## clean (110) surface of molybdenum, reaction HfCp2Cl2 → C10H9Cl2Hf* + H* (by C-H scission; HfCp2Cl2 = dichlorobis(cyclopentadienyl)hafnium), lateral cell area: 1.12 nm²
rev-vdW-DF2//r2SCAN+rVV10 results
remark: not checked against measurements
ΔE_rxn (separated reactants → adsorbed products, surface annealed): -4.17 eV

## clean (0001) surface of ruthenium, reaction Hf(NO3)4 → HfN4O12* (with its ring open) at a full inhibitor layer of butanethiol (bound by BuSH → C4H9S* + ½ H2; 5.7 per nm²), less one molecule per cell,, lateral cell area: 1.57 nm²
optB88-vdW//r2SCAN+rVV10 results
remark: not checked against measurements; the inhibitors move aside, over an unknown barrier
ΔE_rxn (separated reactants → adsorbed products): -2.29 eV

## the reaction Cu(hfac)(vtms)* → Cu(CF3C(O)CC(CF3)O)(vtms)* + H* on Al-terminated θ-CuAl2(001), hfac: hexafluoroacetylacetonate, vtms: vinyltrimethylsilane, SiC5H12
rev-vdW-DF2 results
remark: this method puts whole depositions too far uphill
ΔE of reaction with adsorbates at infinite separation: 0.33 eV

## amorphous HfO2 surface bearing 6.7 OH groups per nm², reaction [C5H9O2]* + Hf(NMe2)4 → NMe2* + [C5H9O2]Hf(NMe2)3* (Hf(NMe2)4 = tetrakis(dimethylamido)hafnium) at a full inhibitor layer of pivalic acid (bound by tBuCOOH + OH* → C5H9O2* + H2O; 3.3 per nm²), less one molecule per cell,, lateral cell area: 1.19 nm²
HSE06-D3(BJ)//r2SCAN+rVV10 results
remark: not checked against measurements; in the adsorbed product the ligand only bridges to the surface; one patch of a glass that a learned potential made
ΔE_rxn (separated reactants → adsorbed products): -0.56 eV

## pristine TiN(100), reaction MoCl5 → MoCl4* + Cl* at a full inhibitor layer of hexafluoroacetylacetone (enol) (bound by Hhfac → C5HO2F6* + ½ H2; 2.8 per nm²), lateral cell area: 1.78 nm²
optB88-vdW//r2SCAN+rVV10 results
remark: not checked against measurements; a product has no bond to the surface, and might desorb; other bonds change too
ΔE_rxn (separated reactants → adsorbed products): -0.97 eV

## surface decomposition of SiBrN(CH3)2* to SiN(CH3)2* + Br* on the Si termination of Mo3Si(110)
RPBE//rev-vdW-DF2 results
remark: not checked against measurements
ΔE of reaction with adsorbates at infinite separation: 0.24 eV

## amorphous SiO2 with a methylated surface, used as a model of SiOCH, having 2.8 Si-CH3 and 1.4 OH per square nanometer, reaction O-H* + Hf(NMe2)4 → O-Hf(NMe2)3* + HNMe2 (Hf(NMe2)4 = tetrakis(dimethylamido)hafnium) at a full inhibitor layer of butylphosphonic acid (bound by BuPO3H2 + OH* → PC4H10O3* + H2O; 0.7 per nm²), lateral cell area: 1.45 nm²
rev-vdW-DF2//r2SCAN+rVV10 results
remark: not checked against measurements; one patch of a glass that a learned potential made; the slab may have a lower form
ΔE_rxn (separated reactants → adsorbed products): -1.46 eV
ΔE_r for non-interacting reactants going to non-interacting products: -0.83 eV

## SiH2Cl(ads) → SiH2(ads) + Cl(ads) on Si-terminated RhSi(011) (MnP type, axes b < a < c)
optB88-vdW//rev-vdW-DF2 results
remark: not checked against measurements
ΔE of reaction with adsorbates at infinite separation: -0.20 eV

## *NH2 + *O → *NH + *OH on W(110)
r2SCAN+rVV10//rev-vdW-DF2 results
remark: not checked against measurements
ΔE of reaction with adsorbates at infinite separation: 0.24 eV

## clean (0001) surface of cobalt, reaction MoCp2H2 → C10H11Mo* + H* (by C-H scission; MoCp2H2 = bis(cyclopentadienyl)dihydridomolybdenum), lateral cell area: 0.84 nm²
r2SCAN+rVV10 results
remark: not checked against measurements
ΔE_rxn (separated reactants → adsorbed products): -2.30 eV

## dissociation of adsorbed AlCl2F into adsorbed AlClF and an adsorbed Cl atom on Al-terminated γ-TiAl(110)
RPBE//rev-vdW-DF2 results
remark: this method puts whole depositions too far uphill
ΔE of reaction with adsorbates at infinite separation: 0.21 eV

## reaction Ta((CH3)3CN)(N(CH3)2)2N* → Ta((CH3)3CN)(N(CH3)2)N* + N(CH3)2* on N-terminated ε-TaN(10-11)
rev-vdW-DF2 results
remark: this method puts whole depositions too far uphill
ΔE of reaction with adsorbates at infinite separation: -0.95 eV